Calculated properties

According to LDA, CuAgGa4As2S4 (C222) has an energy of mixing from CuGa2AsS2 and AgGa2AsS2 in the I-4m2 structure of 3.108 meV/atom and a highest zone-centre vibration of the computed cell of 350.5 cm⁻¹.